Calculated properties

According to GGA-PBEsol, Ru2CoNiSi4 (No. 65) (+1% biaxial strain parallel to (010)) has a cell volume per atom of 11.8 Å³/atom.